We ran HSE06+BSE on MoO3-II ([100], [010] shear strain component = +4.5%) and found that its binding energy Eb of the lowest-energy direct exciton is 1.110 eV, its lowest bright exciton energy is 2.947 eV, its lowest photon energy hν with α ≥ 10 μm⁻¹ is 3.337 eV, its 589 nm reflectivity is 18.21 % and its index of refraction at 589 nm is 2.489. Experiment gives unstrained MoO3 (Pnma) a refractive index of 2.3.